Relaxed structures from a DFT study of H2 adsorbed on Si-terminated tetragonal WSi2(112) precovered with 9.6 N per nm²

They can include metastable forms and reference structures, such as a clean host or a free molecule. Learned potentials proposed many of the starting structures, and made any amorphous part.

A slab (H2N12Si60W24), relaxed in rev-vdW-DF2 with the first 48 atoms held:
98
Lattice="12.8777 0 0 -3.2607 9.6582 0 0 0 25" pbc="T T F"
Si 3.079 3.092 6
Si 9.518 3.092 6
Si -0.154 6.311 6
Si 6.285 6.311 6
Si 3.051 9.531 6
Si 9.49 9.531 6
Si 5.51 2.3 6.67
Si 11.949 2.3 6.67
Si 2.276 5.519 6.67
Si 8.715 5.519 6.67
Si -0.957 8.739 6.67
Si 5.482 8.739 6.67
W 1.479 1.485 7.322
W 7.918 1.485 7.322
W 4.685 4.705 7.322
W 11.124 4.705 7.322
W 1.451 7.924 7.322
W 7.89 7.924 7.322
Si 3.887 0.671 7.973
Si 10.326 0.671 7.973
Si 0.654 3.89 7.973
Si 7.093 3.89 7.973
Si 3.86 7.109 7.973
Si 10.299 7.109 7.973
Si 3.085 3.098 8.643
Si 9.524 3.098 8.643
Si -0.148 6.317 8.643
Si 6.29 6.317 8.643
Si 3.057 9.537 8.643
Si 9.496 9.537 8.643
W 5.493 2.283 9.294
W 11.932 2.283 9.294
W 2.26 5.503 9.294
W 8.699 5.503 9.294
W -0.973 8.722 9.294
W 5.465 8.722 9.294
Si 1.462 1.468 9.946
Si 7.901 1.468 9.946
Si 4.668 4.688 9.946
Si 11.107 4.688 9.946
Si 1.435 7.907 9.946
Si 7.874 7.907 9.946
Si 3.893 0.676 10.616
Si 10.332 0.676 10.616
Si 0.66 3.896 10.616
Si 7.099 3.896 10.616
Si 3.866 7.115 10.616
Si 10.304 7.115 10.616
W 3.068 3.082 11.214
W 6.288 6.324 11.193
W 9.486 9.517 11.214
W 9.519 3.104 11.322
W 3.055 9.537 11.345
W -0.146 6.297 11.395
Si 8.64 5.585 11.921
Si 11.938 2.229 11.963
Si 5.468 2.342 11.988
Si 2.299 5.415 12.02
Si -1.012 8.738 11.983
Si 5.464 8.694 11.955
Si 1.544 1.483 12.424
Si 4.718 4.771 12.361
Si 7.935 8.038 12.518
Si 7.922 1.567 12.71
Si 11.201 4.757 12.725
Si 1.536 7.928 12.694
W 3.923 0.686 13.153
W 7.048 3.967 13.166
W 3.877 7.093 13.208
W 10.314 0.686 13.259
W 0.699 3.696 13.281
W 10.254 7.201 13.296
Si 9.465 3.625 13.924
Si 6.548 0.098 14.064
Si 0.129 6.191 14.067
Si 11.897 2.311 14.644
Si 5.916 8.48 14.646
N 11.836 0.589 14.73
Si 2.166 1.869 14.718
Si 8.316 6.285 14.672
Si -0.546 8.856 14.674
Si -3.049 9.189 14.707
N 10.173 2.352 14.765
N 8.32 4.577 14.779
N 4.189 8.476 14.807
Si 4.67 2.463 14.88
N 5.781 3.787 14.887
N -0.973 7.206 14.883
N 5.372 0.91 14.98
Si 2.582 4.525 15
N 1.003 5.115 15.05
Si 5.421 5.444 14.973
N 3.765 5.769 14.967
N 6.571 6.772 15.062
N 1.581 0.286 15.475
N 3.178 3.015 15.692
H 8.457 1.641 16.616
H 7.885 1.308 16.978

A slab (H2N12Si60W24), relaxed in rev-vdW-DF2 with the first 48 atoms held:
98
Lattice="12.8777 0 0 -3.2607 9.6582 0 0 0 25" pbc="T T F"
Si 3.079 3.092 6
Si 9.518 3.092 6
Si -0.154 6.311 6
Si 6.285 6.311 6
Si 3.051 9.531 6
Si 9.49 9.531 6
Si 5.51 2.3 6.67
Si 11.949 2.3 6.67
Si 2.276 5.519 6.67
Si 8.715 5.519 6.67
Si -0.957 8.739 6.67
Si 5.482 8.739 6.67
W 1.479 1.485 7.322
W 7.918 1.485 7.322
W 4.685 4.705 7.322
W 11.124 4.705 7.322
W 1.451 7.924 7.322
W 7.89 7.924 7.322
Si 3.887 0.671 7.973
Si 10.326 0.671 7.973
Si 0.654 3.89 7.973
Si 7.093 3.89 7.973
Si 3.86 7.109 7.973
Si 10.299 7.109 7.973
Si 3.085 3.098 8.643
Si 9.524 3.098 8.643
Si -0.148 6.317 8.643
Si 6.29 6.317 8.643
Si 3.057 9.537 8.643
Si 9.496 9.537 8.643
W 5.493 2.283 9.294
W 11.932 2.283 9.294
W 2.26 5.503 9.294
W 8.699 5.503 9.294
W -0.973 8.722 9.294
W 5.465 8.722 9.294
Si 1.462 1.468 9.946
Si 7.901 1.468 9.946
Si 4.668 4.688 9.946
Si 11.107 4.688 9.946
Si 1.435 7.907 9.946
Si 7.874 7.907 9.946
Si 3.893 0.676 10.616
Si 10.332 0.676 10.616
Si 0.66 3.896 10.616
Si 7.099 3.896 10.616
Si 3.866 7.115 10.616
Si 10.304 7.115 10.616
W 3.067 3.101 11.173
W 6.304 6.306 11.238
W 9.47 3.131 11.347
W 9.495 9.52 11.283
W -0.111 6.285 11.396
W 3.036 9.553 11.396
Si 8.676 5.591 11.876
Si -0.946 8.687 11.935
Si 5.433 2.303 11.955
Si 11.907 2.281 11.953
Si 2.309 5.403 12.008
Si 5.459 8.708 11.988
Si 1.506 1.509 12.34
Si 4.667 4.774 12.413
Si 1.586 7.792 12.549
Si 7.926 8.02 12.571
Si 11.155 4.743 12.681
Si 7.927 1.531 12.76
W 3.853 0.695 13.143
W 3.949 7.107 13.249
W 10.321 7.18 13.229
W 10.358 0.719 13.27
W 0.679 3.715 13.252
W 6.892 4.002 13.285
Si 9.368 3.557 13.921
Si 0.047 5.93 14.102
Si -2.807 9.483 14.059
N 1.261 8.513 14.195
Si 2.873 9.495 14.209
Si 2.421 2.253 14.453
Si 5.158 2.757 14.587
Si 5.78 5.756 14.609
N 12.024 0.635 14.746
Si 11.957 2.358 14.673
N 8.336 4.726 14.671
Si 8.476 6.479 14.743
Si -0.431 8.521 14.691
Si 5.935 8.659 14.686
N 10.229 2.387 14.776
N 4.193 8.582 14.809
N 2.113 0.442 14.88
N 5.24 1.109 14.928
N 1.39 5.247 14.901
Si 3.01 4.927 15.024
N -1.008 6.969 14.953
N 6.818 7.082 15.097
N 4.225 6.037 15.232
N 3.576 3.319 15.27
H 0.911 9.033 17.275
H 0.572 8.403 17.515

A slab (H2N12Si60W24), relaxed in rev-vdW-DF2 with the first 48 atoms held:
98
Lattice="12.8777 0 0 -3.2607 9.6582 0 0 0 25" pbc="T T F"
Si 3.079 3.092 6
Si 9.518 3.092 6
Si -0.154 6.311 6
Si 6.285 6.311 6
Si 3.051 9.531 6
Si 9.49 9.531 6
Si 5.51 2.3 6.67
Si 11.949 2.3 6.67
Si 2.276 5.519 6.67
Si 8.715 5.519 6.67
Si -0.957 8.739 6.67
Si 5.482 8.739 6.67
W 1.479 1.485 7.322
W 7.918 1.485 7.322
W 4.685 4.705 7.322
W 11.124 4.705 7.322
W 1.451 7.924 7.322
W 7.89 7.924 7.322
Si 3.887 0.671 7.973
Si 10.326 0.671 7.973
Si 0.654 3.89 7.973
Si 7.093 3.89 7.973
Si 3.86 7.109 7.973
Si 10.299 7.109 7.973
Si 3.085 3.098 8.643
Si 9.524 3.098 8.643
Si -0.148 6.317 8.643
Si 6.29 6.317 8.643
Si 3.057 9.537 8.643
Si 9.496 9.537 8.643
W 5.493 2.283 9.294
W 11.932 2.283 9.294
W 2.26 5.503 9.294
W 8.699 5.503 9.294
W -0.973 8.722 9.294
W 5.465 8.722 9.294
Si 1.462 1.468 9.946
Si 7.901 1.468 9.946
Si 4.668 4.688 9.946
Si 11.107 4.688 9.946
Si 1.435 7.907 9.946
Si 7.874 7.907 9.946
Si 3.893 0.676 10.616
Si 10.332 0.676 10.616
Si 0.66 3.896 10.616
Si 7.099 3.896 10.616
Si 3.866 7.115 10.616
Si 10.304 7.115 10.616
W 3.086 3.093 11.214
W 6.26 6.325 11.198
W 9.534 3.102 11.344
W -0.14 6.293 11.347
W 9.472 9.51 11.267
W 3.045 9.562 11.358
Si 11.946 2.217 11.948
Si 2.278 5.475 11.914
Si 8.644 5.545 11.908
Si 5.469 2.355 12.014
Si -1.03 8.706 11.984
Si 5.482 8.709 11.953
Si 1.538 1.505 12.384
Si 4.683 4.799 12.513
Si 7.896 7.938 12.491
Si 11.183 4.768 12.665
Si 1.473 7.979 12.656
Si 7.979 1.557 12.811
W 3.827 7.209 13.142
W 3.847 0.664 13.172
W 0.723 3.78 13.239
W 7.085 3.958 13.173
W 10.397 0.649 13.313
W 10.314 7.141 13.27
Si 6.472 0.076 14.01
Si 9.342 3.591 14.05
Si 0.228 6.313 14.021
N 4.019 5.433 14.348
Si 11.854 2.513 14.445
Si 2.115 1.9 14.642
Si -0.866 8.916 14.607
N 8.587 4.999 14.704
Si 5.853 8.519 14.696
Si 9.229 9.48 14.658
Si 2.636 4.442 14.777
Si 5.717 5.281 14.761
Si 8.163 6.627 14.802
N -1.032 7.201 14.791
N 4.116 8.458 14.794
N 5.264 0.853 14.937
N 10.21 2.367 14.882
N 1.164 5.265 14.98
Si 4.821 2.468 15.113
N 1.183 0.418 15.228
N 6.009 3.658 15.224
N 6.461 6.853 15.157
N 9.26 7.844 15.178
N 3.206 2.99 15.626
H 8.419 1.524 16.697
H 7.877 1.124 17.035

A slab (H2N12Si60W24), relaxed in rev-vdW-DF2 with the first 48 atoms held:
98
Lattice="12.8777 0 0 -3.2607 9.6582 0 0 0 25" pbc="T T F"
Si 3.079 3.092 6
Si 9.518 3.092 6
Si -0.154 6.311 6
Si 6.285 6.311 6
Si 3.051 9.531 6
Si 9.49 9.531 6
Si 5.51 2.3 6.67
Si 11.949 2.3 6.67
Si 2.276 5.519 6.67
Si 8.715 5.519 6.67
Si -0.957 8.739 6.67
Si 5.482 8.739 6.67
W 1.479 1.485 7.322
W 7.918 1.485 7.322
W 4.685 4.705 7.322
W 11.124 4.705 7.322
W 1.451 7.924 7.322
W 7.89 7.924 7.322
Si 3.887 0.671 7.973
Si 10.326 0.671 7.973
Si 0.654 3.89 7.973
Si 7.093 3.89 7.973
Si 3.86 7.109 7.973
Si 10.299 7.109 7.973
Si 3.085 3.098 8.643
Si 9.524 3.098 8.643
Si -0.148 6.317 8.643
Si 6.29 6.317 8.643
Si 3.057 9.537 8.643
Si 9.496 9.537 8.643
W 5.493 2.283 9.294
W 11.932 2.283 9.294
W 2.26 5.503 9.294
W 8.699 5.503 9.294
W -0.973 8.722 9.294
W 5.465 8.722 9.294
Si 1.462 1.468 9.946
Si 7.901 1.468 9.946
Si 4.668 4.688 9.946
Si 11.107 4.688 9.946
Si 1.435 7.907 9.946
Si 7.874 7.907 9.946
Si 3.893 0.676 10.616
Si 10.332 0.676 10.616
Si 0.66 3.896 10.616
Si 7.099 3.896 10.616
Si 3.866 7.115 10.616
Si 10.304 7.115 10.616
W 6.273 6.32 11.173
W 9.509 9.525 11.237
W 3.085 3.08 11.284
W -0.203 6.35 11.347
W 9.502 3.114 11.395
W 3.094 9.505 11.396
Si 5.521 2.248 11.935
Si -0.996 8.81 11.876
Si 11.925 2.269 11.988
Si 2.234 5.5 11.953
Si 8.639 5.523 11.954
Si 5.515 8.623 12.006
Si 4.711 4.729 12.34
Si 7.873 7.994 12.414
Si 8.053 1.354 12.549
Si 1.514 1.581 12.571
Si 1.482 7.962 12.681
Si 11.131 4.751 12.76
W 7.058 3.916 13.144
W 3.91 0.742 13.229
W 10.415 0.669 13.248
W 0.685 3.939 13.27
W 3.884 6.933 13.251
W 10.097 7.221 13.285
Si -0.305 6.776 13.922
Si 3.656 3.045 14.059
Si 3.253 9.148 14.102
N 7.724 2.075 14.195
Si 9.337 3.055 14.212
Si 5.627 5.472 14.455
Si 8.364 5.977 14.589
Si 8.986 8.976 14.608
Si 2.064 0.042 14.744
Si 6.026 2.08 14.676
Si -0.479 2.22 14.685
N 2.35 3.855 14.747
Si 2.284 5.578 14.674
N -1.335 7.947 14.672
N 10.657 2.143 14.813
N 0.556 5.607 14.776
N 5.321 3.664 14.88
N 8.445 4.329 14.925
N 4.598 8.46 14.893
N 5.459 0.526 14.954
Si 6.217 8.145 15.031
N 0.406 0.644 15.097
N 7.43 9.257 15.231
N 6.782 6.538 15.272
H 8.942 1.194 17.135
H 8.334 1.109 17.571

A slab (N12Si60W24), relaxed in rev-vdW-DF2 with the first 48 atoms held:
96
Lattice="12.8777 0 0 -3.2607 9.6582 0 0 0 25" pbc="T T F"
Si 3.079 3.092 6
Si 9.518 3.092 6
Si -0.154 6.311 6
Si 6.285 6.311 6
Si 3.051 9.531 6
Si 9.49 9.531 6
Si 5.51 2.3 6.67
Si 11.949 2.3 6.67
Si 2.276 5.519 6.67
Si 8.715 5.519 6.67
Si -0.957 8.739 6.67
Si 5.482 8.739 6.67
W 1.479 1.485 7.322
W 7.918 1.485 7.322
W 4.685 4.705 7.322
W 11.124 4.705 7.322
W 1.451 7.924 7.322
W 7.89 7.924 7.322
Si 3.887 0.671 7.973
Si 10.326 0.671 7.973
Si 0.654 3.89 7.973
Si 7.093 3.89 7.973
Si 3.86 7.109 7.973
Si 10.299 7.109 7.973
Si 3.085 3.098 8.643
Si 9.524 3.098 8.643
Si -0.148 6.317 8.643
Si 6.29 6.317 8.643
Si 3.057 9.537 8.643
Si 9.496 9.537 8.643
W 5.493 2.283 9.294
W 11.932 2.283 9.294
W 2.26 5.503 9.294
W 8.699 5.503 9.294
W -0.973 8.722 9.294
W 5.465 8.722 9.294
Si 1.462 1.468 9.946
Si 7.901 1.468 9.946
Si 4.668 4.688 9.946
Si 11.107 4.688 9.946
Si 1.435 7.907 9.946
Si 7.874 7.907 9.946
Si 3.893 0.676 10.616
Si 10.332 0.676 10.616
Si 0.66 3.896 10.616
Si 7.099 3.896 10.616
Si 3.866 7.115 10.616
Si 10.304 7.115 10.616
W 3.086 3.093 11.214
W 6.26 6.325 11.198
W 9.535 3.102 11.344
W -0.14 6.293 11.347
W 9.472 9.51 11.267
W 3.045 9.562 11.358
Si 11.946 2.217 11.948
Si 2.279 5.476 11.914
Si 8.645 5.544 11.909
Si 5.469 2.355 12.013
Si -1.031 8.706 11.983
Si 5.482 8.709 11.953
Si 1.538 1.505 12.384
Si 4.683 4.799 12.514
Si 7.896 7.937 12.49
Si 11.182 4.768 12.665
Si 1.473 7.979 12.656
Si 7.98 1.557 12.81
W 3.827 7.21 13.143
W 3.847 0.665 13.171
W 0.723 3.781 13.239
W 7.086 3.957 13.172
W 10.398 0.648 13.312
W 10.313 7.142 13.27
Si 6.471 0.073 14.009
Si 0.228 6.314 14.02
Si 9.339 3.588 14.056
N 4.021 5.432 14.347
Si 11.853 2.515 14.445
Si 2.115 1.901 14.642
Si -0.866 8.918 14.608
N 8.583 4.996 14.707
Si 5.855 8.517 14.694
Si 9.229 9.479 14.658
Si 2.636 4.443 14.777
Si 5.719 5.279 14.761
Si 8.166 6.625 14.803
N -1.031 7.203 14.79
N 4.118 8.46 14.797
N 5.265 0.851 14.937
N 10.21 2.365 14.884
N 1.165 5.266 14.98
Si 4.816 2.466 15.107
N 1.183 0.419 15.228
N 6.007 3.654 15.221
N 6.463 6.851 15.155
N 9.261 7.843 15.179
N 3.204 2.991 15.627
